DFT results

At the PBEsol level, LaMnAl6 (P4/mmm) (opposite spins on successive (100) layers) shows a magnetic moment per atom of 0.00 μB/atom.

According to PBEsol, Fe4Co6NiPd5 (P-1) has a magnetic moment per atom of 1.45 μB/atom.

At the HSE06 level, Ta2Mo5Co (Pmmm) shows a magnetic moment per atom of 0.23 μB/atom.

According to optB86b-vdW, Ti5Co4Al (P4/mmm) has a magnetic moment per atom of 0.22 μB/atom.

According to DD-RSH-CAM, CsOsF6 (R-3m) has a magnetic moment per atom of 0.38 μB/atom.

According to SCAN, Hf2Ir2Co2GaAl (P-4m2) has a magnetic moment per atom of 0.25 μB/atom.

According to LDA+U, Cs2KCoF6 (Fm-3m) has a magnetic moment per atom of 0.40 μB/atom.

According to PBEsol, RhCoRu2Ni2 (Cm) (pressurized to 8 GPa) has a magnetic moment per atom of 0.30 μB/atom.

At the r²SCAN level, MnFe4PdPt2 (Pmmm) shows a magnetic moment per atom of 2.12 μB/atom.

When unstrained Fe3Al (Fm-3m) is measured, the saturation moment per atom is 1.3 μB. At the vdW-DF-cx level, Fe3Al (I4/mmm) (-3% (001) biaxial strain) shows a magnetic moment per atom of 1.50 μB/atom.

At the rMS-RPBEl level, Pd6CoAl2 (Fmmm) shows a magnetic moment per atom of 0.29 μB/atom.

At the HSE06 level, VAl8 (I4/mmm) shows a magnetic moment per atom of 0.26 μB/atom.